| crystal | space group | functional | cell volume per atom [A^3/atom] |
|---|---|---|---|
| TiCo4Ge3 | I4/mmm | PBEsol | 11.9 |